α-Al$_2$O$_3$, Al vacancy paired with a substitutional C impurity at the Al site (VAl–CAl), charge 0, spin 1, about C1 symmetry, nucleus: Al with 6 O at 1.84 to 1.98 Å, 1.87 Å from the atom with the most spin by PBEsol on HSE06 geometries (remark: the ground state is unsure; the isotropic part lacks core polarization) => ²⁷Al Fermi contact coupling A$_{iso}$ -9.30 MHz, ²⁷Al anisotropic hyperfine constant b (A∥ = a + 2b) 0.37 MHz
wurtzite AlN (P63mc), interstitial N, charge +2, spin 1/2, about C1 symmetry, nucleus: Al with 4 N at 1.82 to 1.93 Å, 1.93 Å from the atom with the most spin by DD-PBE0 on HSE06 geometries (remark: the isotropic part lacks core polarization) => ²⁷Al Fermi contact coupling A$_{iso}$ 6.08 MHz, ²⁷Al anisotropic hyperfine constant b (A∥ = a + 2b) 3.13 MHz